Simulation summary

When a Ta–vacancy defect pair (Ta_{Zr}–V_{O}) in baddeleyite (O2Zr) (charge 0, spin 1/2, on the O site with 4 Zr at a mean 2.21 Å, about C1 symmetry, nucleus: Zr with 7 O at 2.05 to 2.27 Å, 3.42 Å from the atom with the most spin) is calculated with DD-PBE0 on HSE06 geometries (remark: not checked against measurements), the ⁹¹Zr quadrupole coupling constant CQ is -23.9 MHz.
When Cl on C's site next to P on Si's site in 4H-SiC (P63mc) (4H polytype, charge +1, spin 1/2, on the hexagonal site of C and the hexagonal site of Si, about Cs symmetry, nucleus: Si with 3 C at 1.83 Å and 1 Cl at 2.46 Å, with the most spin) is calculated with DD-PBE0 on HSE06 geometries, the local spin population from Voronoi analysis is 0.287 electrons.
When the reaction Ga(C2H5)2* → GaC2H5* + H* + C2H4(g) (β-hydride elimination; the group's β H atom goes to a surface Ga atom that is three or more bonds from its site) at two bonded surface atoms (Ga-H and As-Ga(C2H5)2) on otherwise adsorbate-free GaAs(110) surface (slab model with a 1.35 nm² lateral cell) is calculated with ωB97M-V//r2SCAN+rVV10 (remark: not checked against measurements), the reaction energy with products at infinite separation is 1.49 eV, the ΔEr to the adsorbed product state, prior to desorption is 0.88 eV and the E_des (product) is 0.61 eV.
When H interstitial in amorphous In-Al-Zn-O (In:Al:Zn = 3:1:2) (154-atom supercell, sample 4) is calculated with r2SCAN + transition-state theory (remark: a learned potential made the glass; the activation energy is too high, to judge by measurements on In-Ga-Zn oxides), the lg(D / cm² s⁻¹) at 100 °C for q = +1 is -20.7, the lg(D / cm² s⁻¹) at 200 °C for q = +1 is -16.9, the lg(D / cm² s⁻¹) at 300 °C for q = +1 is -14.4 and the lg(D / cm² s⁻¹) at 400 °C for q = +1 is -12.6.
We ran r2SCAN + one-dimensional multiphonon theory with HSE06 coupling on a Hf–vacancy defect pair (Hf_{Al}–V_{N}) in 2H-AlN (spin-polarized, total moment 2 μB at charge state 0 and 1 μB at charge state -1) (remark: from an extrapolated curve; such values missed their lab check badly, and real capture can be far faster) and found that its σn (direct multiphonon, 300 K, q = 0) is 3.5e-18 cm².
When the uncharged aqueous species [AuBr(H2O)] (linear, spin multiplicity 1) is calculated with ωB97M-V/SMD//B3LYP-D4 with no outer waters, the net atomic charge of gold from intrinsic atomic orbitals is 0.44 e, the IAO charge on the Br ligand is -0.60 e, the net IAO charge on the coordinated water molecule is 0.16 e and the q_IAO(most positive H) is 0.449 e.
When a Zn atom (with a share of the trapped electrons; neighbours O at 1.92, 2.01 and 2.16 Å; nearest metal Zn at 2.43 Å; 1.52 Å from the defect) at an O vacancy (charge 0; the missing O was bonded to 1 Ga and 3 Zn; nearest metals Zn at 1.5 Å, Ga at 2.2 Å, Zn at 2.4 Å, Zn at 2.6 Å and Ga at 3.1 Å) in amorphous In-Ga-Zn-O (In:Ga:Zn = 1:3:6) is calculated with LAK ΔSCF on r2SCAN geometries (remark: not checked against measurements; a learned potential made the glass; it may ionize in a larger cell), the Zn 2p XPS binding energy shift vs. the mean over Zn atoms in the defect-free film is -0.59 eV.
When the In vacancy at the In core of the 60° perfect dislocation in indium phosphide (InP) (F-43m) (Burgers vector 1/2⟨110⟩, line along ⟨110⟩, glide plane (111), core structure: glide set, with a 5/7 ring and a single period, one defect per 16.7 Å of line) is calculated with HSE06 on r2SCAN geometries (remark: the same calculation in r2SCAN missed its lab check in Si; includes the potential of a charged line, which depends on the cell; a neighbour fills the vacancy at the core or in the bulk), the dislocation binding energy with the Fermi level at the middle of the band gap, positive if attractive, defect charge +1 in the bulk and -1 at the dislocation core is 1.99 eV and the binding energy to the dislocation in charge state +1 (positive = attractive) is 1.87 eV.
We ran B3LYP-D4/C-PCM on the third transition state in the aqueous cleavage of the Si-H bond of Si(SiH3)F2-H (a cluster model of silicon) by HF2⁻ with NH4⁺ (3 further explicit waters, etchant at 1 mol/L, its parts already together, associative path; at this point: Si-H breaks and H transfer) and found that its distance between the central Si and the leaving H is 1.675 Å and its abs(ν_imag) is 882 1/cm.
We ran RPBE//rev-vdW-DF2 on H2O2* → OOH* + H* on Rh(111) at an hfac precoverage of 1.3 nm⁻² (1.57 nm² cell, hfac: hexafluoroacetylacetonate) (remark: only an estimate, as no saddle converged; a reactant or product has no intact minimum; the clean surface's value is doubtful; the clean surface's cell may differ in width) and found that its ETS(covered) − ETS(clean), both relative to the gas phase is 0.16 eV.
When 4H-SiC (P63mc) with Mg on 1.56% of the C sites (7.6×10²⁰ cm⁻³) (periodic array of neutral dopants, site beside 4 Si (hexagonal), at the undoped r2SCAN lattice, a competing form, moved to the site beside 4 Si (quasi-cubic), site symmetry 1) is calculated with DFT-r2SCAN (remark: not checked against measurements), the energy relative to the preferred form with site symmetry m is 0.03 eV, the average first-shell distance around magnesium is 2.366 Å, the shortest bond length around Mg is 2.116 Å, the length of the longest bond between magnesium and its nearest neighbours is 2.800 Å and the distance of Mg from the ideal lattice position is 1.14 Å.
When the reaction Ti(N(CH3)2)3(Cp)* → Ti(N(CH3)2)3* + (Cp)* on Si-terminated C49-TiSi2(021) (axes a < c < b) is calculated with RPBE//rev-vdW-DF2 (remark: only an estimate, as no saddle converged; the reactant is unbound in this method, so this means little), the transition-state energy relative to the adsorbed reactant is 1.26 eV.